DFT results

r2SCAN meta-GGA gives KCd6(P3O10)(P2O7)2 (P21/m) an ε_∞ of 2.89, a frequency of the lowest-lying optic mode at the zone centre of 21 cm^-1 and a maximum zone-center phonon frequency with LO-TO splitting of 1245 cm^-1.

GW (G0W0 from HSE06) predicts that hexagonal ScAl3C3 (P63/mmc) (start: HSE06) has a calculated bandgap of 1.13 eV.

r2SCAN meta-GGA gives Ti5Tc2C4 (I4/mmm) a magnetization M of 0.00 Bohr magnetons per atom.

r2SCAN+rVV10 gives SbPSe3 (R3m) a crystallographic density D_x of 5.40 g/cm³, a formation energy ΔE_cp relative to the most competing phases of 143 meV per atom and a cohesive energy (E_coh) of 2.94 eV per atom.